Simulation summary

Task: estimate the r²SCAN+rVV10 result for a two-layer WSSe stack with atomic planes S, W, Se, Se, W, S from bottom to top, under interlayer sliding from AbA BcB into AbA CaC stacking (εxx = εyy = +4%, atomic planes listed from the bottom, A/B/C for anions and a/b/c for cations) (remark: not checked against measurements).
Answer: sliding barrier per area 1.556 meV/Å², peak interlayer shear stress 404 MPa, 2D elastic constant C11 of one layer 109.2 N/m and 2D elastic constant C12 of one layer 23.8 N/m